DFT results

## N on O's site in amorphous In-Zn oxide (In:Zn = 1:5), at an O site originally bonded to Zn at 1.96 Å, Zn at 1.98 Å, Zn at 2.00 Å, In at 2.23 Å
DFT-r2SCAN results
remark: a learned potential made the glass; not checked against measurements, and a related check on crystals missed; one site in one model; in a larger cell the conduction band may take its electrons
reaction energy ΔE for V_O (charge 0) + ½N2 → filled site (charge -1) with EF at the conduction band minimum (negative if favourable): 0.50 eV
reaction energy ΔE for V_O (charge +2) + ½N2 → filled site (charge -1) with EF at the conduction band minimum (negative if favourable): 0.78 eV

## CH3C(CH3)OH(a) → CH3C(CH3)O(a) + H(a) on the Co(0001) facet
harmonic transition-state theory on optB88-vdW//rev-vdW-DF2 results
remark: the same calculation in rev-vdW-DF2 missed its lab check on barriers
log10 of the forward rate constant in s⁻¹ at 200 °C: 7.2
log10 of the forward rate constant in s⁻¹ at 300 °C: 8.2
log10 of the forward rate constant in s⁻¹ at 400 °C: 9.0
log10 of the reverse rate coefficient in s⁻¹ per surface site at 300 °C, for unit coverages of the reacting species: 0.6

## Hf0.5Zr0.5O2:Gd (Pca2₁, 12.5% cation-site substitution, 3.12% of O sites vacant for charge balance), zero stress, one Hf14Zr14Gd4O62 special quasirandom structure (SQS)
DFT-PBEsol results
remark: not checked against measurements
cell length a: 5.257 Å
unit-cell edge b: 5.080 Å
c-axis lattice constant: 5.128 Å

## GaInZnO4 (space group R3m), substitutional Cr impurity at the Ga site (Cr_Ga)
r2SCAN with HSE06 band edges results
remark: this method missed its lab check on levels
E_ZPL (hole capture, initial charge 0): 1.96 eV
lattice reorganization energy λ (h⁺ capture, initial q = 0): 0.96 eV
average phonon energy ⟨ħω⟩ for hole trapping at a defect of charge 0: 67 meV
S (Huang–Rhys, lower bound) for h⁺ capture at q = 0: 14.4
classical NMP hole-capture barrier (initial charge state 0): 0.26 eV
full width at half maximum of the emission band at 300 K for hole capture at charge 0: 0.64 eV

## gaseous Sn(SiCl3)Cl3⁻, doublet, anion of: trichloro(trichlorosilyl)tin
ωB97X-D3(BJ) results
internuclear separation R(Sn–Si): 2.700 Å
shortest Sn–Cl bond length (central atom to ligand): 2.384 Å
longest center-to-ligand Sn–Cl distance: 2.457 Å
smallest Cl–Sn–Cl bond angle: 98 degrees
∠(Cl–Sn–Cl)_max: 101 degrees
smallest ∠(Cl–Sn–Si): 93 degrees

## gas-phase reaction TeCl2 + NH3 → TeCl(NH2) + HCl
transition-state theory on ωB97M-V//PBE0-D3(BJ) results
remark: not checked against measurements; the saddle lies below the separated products; the barrier from the reactants' complex may be much higher
log10(k′/s⁻¹), with k′ the pseudo-first-order rate constant at 100 Pa co-reactant and 200 °C: -0.1
log10(k′/s⁻¹), with k′ the pseudo-first-order rate constant at 100 Pa co-reactant and 300 °C: 0.3
log10(k′/s⁻¹), with k′ the pseudo-first-order rate constant at 100 Pa co-reactant and 400 °C: 0.6

## gas-phase reaction WO2Br2 + H2 → WO2HBr + HBr
ωB97M-V//PBE0-D3(BJ) results
remark: not checked against measurements
298 K reaction enthalpy: 113.0 kJ/mol
Gibbs free energy of reaction at 298 K and 1 bar: 102 kJ/mol
Gibbs free energy of reaction at 500 K and 1 bar: 95 kJ/mol
Gibbs free energy of reaction at 700 K and 1 bar: 88 kJ/mol

## bixbyite In2O3 (space group Ia-3), substitutional S impurity at the O site (S_O), total magnetization (μB): 1 for q = +1, 0 for q = 0
DD-r2SCAN + one-dimensional multiphonon theory with HSE06 coupling results
remark: one charge is never the lowest (negative U); other routes probably dominate; such values missed their lab check badly, and real capture can be far faster
direct NMP electron capture cross section, 300 K, charge state +1: 1.8e-15 cm²

## Pt (space group Fm-3m), free-standing 0.98 nm diameter [110] nanowire, temperature 300 K, axial current flow, 14 atoms in the 1D unit cell
RPBE on rescaled PBEsol geometries results
remark: not checked against measurements
ballistic conductance Gb with EF shifted by -0.2 eV: 15.1 G₀
ballistic conductance Gb with EF shifted by -0.1 eV: 13.1 G₀
ballistic conductance Gb with EF shifted by +0.1 eV: 12.9 G₀
ballistic conductance Gb with EF shifted by +0.2 eV: 12.5 G₀

## amorphous In-Ga-Zn-O (In:Ga:Zn = 3:1:1), O atom (neighbours In at 2.16 Å (which has 6 O), In at 2.16 Å (4 O), In at 2.19 Å (5 O), In at 2.34 Å (6 O); 3.25 Å from the defect) at an O vacancy (charge +1; the missing O was bonded to 1 In and 3 Zn; nearest metals In at 2.1 Å, Zn at 2.2 Å, Zn at 2.5 Å, Zn at 2.7 Å and Zn at 3.3 Å)
DFT-r2SCAN results
remark: a learned potential made the glass; it may ionize in a larger cell; this form is never the stable one in HSE06
s-orbital spin population in the atom's PAW sphere: 0.008 electrons
p component of the local spin magnetization in the PAW sphere: 0.033 electrons

## amorphous In-Ga-Zn-O (In:Ga:Zn = 3:1:2), Ga atom (neighbours O at 1.80, 1.82, 1.85 and 1.89 Å; nearest metal Zn at 2.84 Å; 2.59 Å from the defect) at interstitial H (charge 0; as H on metal; nearest metals Zn at 1.9 Å, In at 2.0 Å, Ga at 2.6 Å, In at 2.9 Å and Zn at 3.0 Å)
HSE06 on r2SCAN geometries results
remark: a learned potential made the glass; the structure isn't a minimum in HSE06; this form is never the stable one in HSE06
s-orbital spin population in the atom's PAW sphere: -0.001 electrons
p component of the local spin magnetization in the PAW sphere: -0.003 electrons
d-orbital spin population in the atom's PAW sphere: -0.001 electrons

## fluorinated monoclinic HfO2(-111), with 18.3 F per nm², F atom (bonded to 2 Hf of the surface) of reacted F2 (split into 2 × F (on Hf)), coverage 0.76 per nm²
r2SCAN ΔSCF on r2SCAN+rVV10 geometries results
remark: not checked against measurements; the surface is metastable, as it has a lower form; other products may be lower
F 1s core-electron binding energy shift (ΔCEBE) relative to F bound to F in an isolated F2 molecule: -4.06 eV
F 1s BE shift due to initial-state effects (reference: F attached to one F in an isolated F2 molecule): -1.11 eV
final-state part of ΔBE(F 1s) vs. F bonded to F in F2(g): -2.95 eV